{"formula": "MnS₄V₂", "sg": "P1̄, no. 2", "xc": "r²SCAN", "remark": "not the ground state", "DOS within ~0.4 eV of EF [states/eV per atom]": 0.517, "Γ-point frequency of the computational cell's topmost phonon branch [cm⁻¹]": 384.2, "largest atomic spin magnetic moment [μ_B]": 4.178}
{"formula": "La2NdYPd4", "sg": "Cm", "xc": "LDA+U+SOC", "DOS within ~0.4 eV of EF [states/eV per atom]": 0.726, "largest atomic spin magnetic moment [μ_B]": 2.824, "magnitude of the largest atomic orbital magnetic moment [μ_B]": 3.030}
{"formula": "HfNi₆Sc₃Zr₂", "sg": "C2/m, no. 12", "case": "-1% biaxial strain in the (001) plane", "xc": "vdW-DF3-opt1", "DOS within ~0.4 eV of EF [states/eV per atom]": 0.885}
{"formula": "HfRh₂Zn", "sg": "Immm, no. 71", "xc": "HSE", "DOS within ~0.4 eV of EF [states/eV per atom]": 0.163}
{"formula": "L12 Ir₃Nb", "xc": "r2SCAN+D3(BJ)-ATM", "DOS within ~0.4 eV of EF [states/eV per atom]": 0.375}
{"formula": "Hf3As4", "sg": "I-43d", "xc": "MS1", "DOS within ~0.4 eV of EF [states/eV per atom]": 0.191}
{"formula": "Au5Zn", "sg": "P2/m", "xc": "r²SCAN", "DOS within ~0.4 eV of EF [states/eV per atom]": 0.270, "Γ-point frequency of the computational cell's topmost phonon branch [cm⁻¹]": 159.6}
{"formula": "S₂Sc₃Se", "sg": "Cmcm, no. 63", "xc": "r2SCAN-L", "DOS within ~0.4 eV of EF [states/eV per atom]": 0.651, "ΔE_mix vs. P63/mmc ScS and P63/mmc ScSe [meV per atom]": 10.21}
{"formula": "Rh₁₀ScZr", "sg": "C2/m, no. 12", "case": "-2.25% uniaxial strain along [100]", "xc": "optPBE-vdW", "DOS within ~0.4 eV of EF [states/eV per atom]": 1.194, "strain energy [meV per atom]": 4.847, "axial stress under uniaxial loading (tensile positive) [GPa]": -4.511}
{"formula": "TiTaNbC3", "sg": "P4mm", "case": "on the lattice of VTaNbC3", "xc": "AM05", "DOS within ~0.4 eV of EF [states/eV per atom]": 0.304}
{"formula": "ZrV2O", "sg": "Cmmm", "xc": "r²SCAN", "DOS within ~0.4 eV of EF [states/eV per atom]": 0.752, "spin polarisation of the electronic states near the Fermi level [%]": 12.99, "largest atomic spin magnetic moment [μ_B]": 0.518}
{"formula": "CY₂ electride", "sg": "R3̄m, no. 166", "xc": "LDA (VWN)", "DOS within ~0.4 eV of EF [states/eV per atom]": 0.847}